TASK run on an O vacancy near the interface of amorphous Al2O3 on β-Ga2O3(-201), 4.4 Å into the amorphous Al2O3 from interface 2, at a site bonded to 3 Al (remark: one site in one model; a nearby site is lower; a lower state of another sort isn't counted; a lower structure may be missing; the same calculation in HSE06 missed its lab check) finished: (+2/+1) defect level above EV of β-Ga₂O₃ = 3.57 eV
DFT (r2SCAN) run on near-interface O vacancy in a-SiO₂/β-Ga₂O₃(2̄01), distance to interface 1 = 1.4 Å, in a-SiO₂, Si coordination number 2 (remark: one site in one model; a metastable level in HSE06; the same calculation in HSE06 missed its lab check) finished: (+1/0) defect level above EV of β-Ga₂O₃ = 1.76 eV